The reaction OH* + EtOH → OEt* + H2O (surface group's replacement) on α-cristobalite SiO2(101) with a single-silanol surface concentration of 4.9 × 10¹⁴ cm⁻² (in-plane supercell area of 1.63 nm²) was studied in RPBE//r2SCAN+rVV10 (remark: not checked against measurements), where its Ea (from the adsorbed state) equals 1.84 eV, its transition-state energy relative to the separated reactants equals 1.47 eV and its transition-state energy relative to the adsorbed products equals 1.70 eV. The etch step *Ga + *NH2 + HI(g) → *Ga-I + NH3(g) (HI turning NH2 into NH3) on GaN(0001) with every outermost Ga singly capped (NH2:NH3 = 3:1) (surface area of 1.05 nm² per cell) was studied in ωB97M-V//r2SCAN+rVV10 (remark: not checked against measurements; a higher saddle may lie on the way; the polar slab has an unscreened field; the saddle covers only a later part of the step; the saddle may be that of another motion), where its transition-state energy relative to the initial state of the path equals 1.08 eV and its transition-state energy relative to the separated reactants equals 0.06 eV. The reaction O-H* + AlMe3 → O-AlMe2* + CH4 (first ligand exchange) on hydroxylated monoclinic HfO2(-111) with 2.3 singly coordinated (terminal) OH, 2.3 bridging OH and 2.3 H2O per nm² (A = 1.31 nm² per surface cell) was studied in rev-vdW-DF2//r2SCAN+rVV10 (remark: r2SCAN+rVV10 missed its lab check on barriers; other bonds change too), where its activation barrier from the adsorbed state equals 0.43 eV. The reaction Ge-H* + TiCl4 → Ge-TiCl3* + HCl (ligand exchange on a hydrogen-ended surface) on Ge(111), with one H on each top Ge atom (1.25 nm² cell) was studied in HSE06-D3(BJ)//r2SCAN+rVV10 with a ωB97M-V cluster correction (remark: not checked against measurements), where its activation barrier from the adsorbed state equals 1.80 eV, its transition-state energy relative to the separated reactants equals 1.36 eV, its barrier for the back reaction of the adsorbed products equals 0.97 eV and its overall barrier height, largest energy difference between any state and a later, higher one, counting desorption equals 1.80 eV. The ligand transfer F* + AlCl(CH3)2 → CH3* + AlFCl(CH3), which hands CH3 to a top Y atom (originally bonded to 3 O and 3 F) on fluorinated (111) surface of cubic bixbyite Y2O3, 3.1 F atoms/nm² (surface area of 1.94 nm² per cell) was studied in rev-vdW-DF2//r2SCAN+rVV10 (remark: r2SCAN+rVV10 missed its lab check on barriers; no saddle was found; the ligand ends on another atom; the reagent may bind far more strongly at the surface's O), where its intrinsic activation energy (relative to the adsorbed reactant) equals 2.94 eV. Within r2SCAN on r2SCAN+rVV10 geometries, the reaction Ge-O + CH3OH → Ge-OCH3 + H-O of one molecule with one Ge-O bond in amorphous GeO2 network (one site chosen for a low-lying TS, d(Ge–O) = 1.77 Å, ∠Ge–O–Ge = 124°, 4 O on the attacked Ge, 2 Ge on the leaving O) (remark: barely checked against measurements; a learned potential made the glass; other bonds change too; probably about 0.2 eV too low, to judge by coupled cluster on molecules; includes the molecule's move from another atom, where it may react more easily) is found to have a barrier to reaction from the molecule's energetically most favourable state beside the bond of 0.80 eV. The reaction O-H* + InMe3 → O-InMe2* + CH4 (first ligand exchange) on hydroxylated monoclinic ZrO2(-111), with 2.3 terminal OH, 2.3 bridging OH and 2.3 H2O per nm² (1.33 nm² cell) was studied in RPBE//r2SCAN+rVV10 (remark: r2SCAN+rVV10 missed its lab check on barriers; other bonds change too), where its activation barrier from the adsorbed state equals 0.53 eV and its overall barrier height, largest energy difference between any state and a later, higher one, counting desorption equals 0.82 eV. Within HSE06-D3(BJ)//r2SCAN+rVV10, the etch step (*N)2(*NH)Si(OCH3) + HCl(g) → (*N)2(*NH)SiCl + CH3OH(g) (HCl replacing OCH3) on β-Si3N4(0001) with surface group densities of 6.0 nm⁻² for NH2 and 6.0 nm⁻² for NH (simulation cell of 1.50 nm²) (remark: r2SCAN+rVV10 missed its lab check on barriers; a higher saddle may lie on the way; a proton is already shared or passed in the adsorbed state; the saddle may be that of another motion) is found to have an energy barrier from the adsorbed reactants to the transition state of 2.41 eV. The reaction AlMe3 → AlMe2* + Me* (dissociative adsorption) on bare InAs(110) surface (A = 1.57 nm² per surface cell) was studied in rev-vdW-DF2//r2SCAN+rVV10 (remark: r2SCAN+rVV10 missed its lab check on barriers), where its activation barrier from the adsorbed state equals 0.54 eV, its transition-state energy relative to the separated reactants equals -0.45 eV and its ΔE‡_rev equals 0.36 eV. Within HSE06-D3(BJ)//r2SCAN+rVV10 with a ωB97M-V cluster correction, the etch step (*Si)2(*SiBr)SiBr + Cl2(g) → (*Si)2SiBrCl + *SiBrCl (Cl2 breaking the Si-Si dimer bond) on (2×1) Si(100) with one bromine atom chemisorbed on each atom of the surface dimers (simulation cell of 1.18 nm²) (remark: r2SCAN+rVV10 missed its lab check on barriers; a lower path may exist) is found to have an energy barrier from the adsorbed reactants to the transition state of 1.27 eV, a transition-state energy relative to the separated reactants of 1.10 eV, a backward activation energy Ea,b of 2.15 eV and a largest energy rise from any state to a later one on the reaction profile (overall barrier) of 1.27 eV. Within rev-vdW-DF2//r2SCAN+rVV10, the reaction O-H* + SiH3(NiPr2) → O-SiH3* + HNiPr2 (first ligand exchange) on hydroxylated β-Ga2O3(010), with 5.8 terminal OH and 5.8 bridging OH per nm² (1.37 nm² cell) (remark: r2SCAN+rVV10 missed its lab check on barriers; other bonds change too) is found to have an Ea (from the adsorbed state) of 0.33 eV, a transition-state energy relative to the separated reactants of -0.41 eV, a transition-state energy relative to the adsorbed products of 0.63 eV and a largest energy rise from any state to any later state along the reaction coordinate, including product desorption of 0.46 eV. Within RPBE//r2SCAN+rVV10, the etch step HCl(g) → Cl (on 1 Al) + H (on 1 O), with the surface's O-Al and O-Al parted (HCl splitting its H-Cl bond, starting over Al and O) on a-Al2O3 (7.2 F/nm²) (simulation cell of 1.11 nm²) (remark: not checked against measurements; a lower path may exist; a surface atom is also pulled from its site; one patch of a glass that a learned potential made; the surface is metastable, as it has a lower form) is found to have an energy barrier from the adsorbed reactants to the transition state of 0.48 eV, a transition-state energy relative to the separated reactants of 0.21 eV and a backward activation energy Ea,b of 1.17 eV. The reaction PH3(g) → PH2* + H* (dissociative adsorption; PH2 goes to the In rest atom and H to the In adatom) at an adatom and the nearest rest atom (bare In and bare In) on clean InN(0001)-2×2 with In adatoms (1.30 nm² cell) was studied in rev-vdW-DF2//r2SCAN+rVV10 (remark: r2SCAN+rVV10 missed its lab check on barriers; its electronic state is in doubt; the surface has already gained unpaired spins), where its activation barrier from the adsorbed state equals 0.68 eV. The etch step F(g) → F (on the site's own Ge), with the surface's Ge-Si and Ge-F parted, and Si-F formed (the first reaction of F• near the Ge-Si back bond of (*Si)GeF3; once the site has reacted with 2 F2) on Si0.5Ge0.5(100)-(2×1) with one F per dimer atom (at a site where one Ge atom starts bonded to F at 1.70, F at 1.75, F at 1.75, F at 2.28, Si at 2.37 Å, 1.22 nm² cell) was studied in r2SCAN+rVV10 (remark: this method missed its lab check on barriers; another bond may react more easily; no saddle was found; one random arrangement of the alloy; semilocal DFT tends to lower or remove radicals' barriers), where its transition-state energy relative to the initial state of the path equals 0.00 eV. Within rev-vdW-DF2//r2SCAN+rVV10, the etch step *TiCl2 + HCl(g) → *TiCl2-Cl + H (on 1 O), where Cl is shared with Ti (HCl splitting its H-Cl bond) on chlorinated rutile TiO2(110) (2.6 terminal Cl/nm², 2.6 bridging Cl/nm²) (site with one Ti having initial d(Ti–O) = 1.83, 1.84, 1.96, 2.01 Å and d(Ti–Cl) = 2.47, 2.50 Å, cell area 1.15 nm²) (remark: not checked against measurements; a higher saddle may lie on the way; includes the strain of a crowded layer; sensitive to the slab's thickness; the saddle covers only a later part of the step) is found to have an intrinsic activation energy (relative to the adsorbed reactant) of 1.20 eV, a transition-state energy relative to the separated reactants of 0.65 eV and an effective activation energy Ea,eff (largest uphill climb from any state to a later one) of 1.20 eV. Within r2SCAN+rVV10, the reaction SiH2(g) + CH3* → CH2(SiH3)* (insertion in a surface bond) at a surface Si atom on 4H-SiC(11-20) (rest of the surface covered with H) (next to one H-capped C atom, supercell area 1.07 nm²) (remark: not checked against measurements) is found to have an Ea (from the adsorbed state) of 0.65 eV, a transition-state energy relative to the separated reactants of 0.17 eV and a barrier ΔE‡ to the back reaction of 2.94 eV. Within ωB97M-V//r2SCAN+rVV10, the reaction AsH2C(CH3)3(g) + Cl* → AsHC(CH3)3* + HCl(g) (exchange with a surface group; the molecule's H atom bonds to the surface group's Cl atom, and the rest of the molecule stays on the surface) at a surface In atom on otherwise bare InP(110) (P-H at a neighbouring site, 1.47 nm² periodic surface cell) (remark: not checked against measurements; no saddle was found) is found to have an activation barrier from the adsorbed state of 1.81 eV. The reaction PHC(CH3)3* → PH* + H* + CH2C(CH3)2(g) (β-hydride elimination; the group's β H atom goes to a surface As atom that is bonded to its site) at two bonded surface atoms (Al-PHC(CH3)3 and As-H) on otherwise bare AlAs(110) (A = 1.36 nm² per surface cell) was studied in rev-vdW-DF2//r2SCAN+rVV10 (remark: not checked against measurements; a lower path may exist), where its forward activation energy equals 2.95 eV and its barrier for the back reaction of the adsorbed products equals 0.52 eV. Within rev-vdW-DF2//r2SCAN+rVV10, the etch step (*C)2(*CH)CH + HF(g) → (*C)(*CH)CHF + *CH (HF breaking the C-C back bond) on diamond(100)-(2×1), with one H on each dimer atom (1.01 nm² cell) (remark: r2SCAN+rVV10 missed its lab check on barriers) is found to have an energy barrier from the adsorbed reactants to the transition state of 4.23 eV, a transition-state energy relative to the separated reactants of 4.13 eV, a backward activation energy Ea,b of 0.76 eV and a largest energy rise from any state to a later one on the reaction profile (overall barrier) of 4.23 eV. Within r2SCAN+rVV10, the etch step COF2(g) → COF (on 1 O and 2 Sr) + F (on 3 Sr and 1 Ti), with the surface's Ti-O, Sr-O and Sr-O parted (COF2 breaking its C-F bond) on tetragonal SrTiO3(001) (clean, SrO-terminated) (surface area of 1.21 nm² per cell) (remark: not checked against measurements; no saddle was found) is found to have a transition-state energy relative to the initial state of the path of 0.00 eV.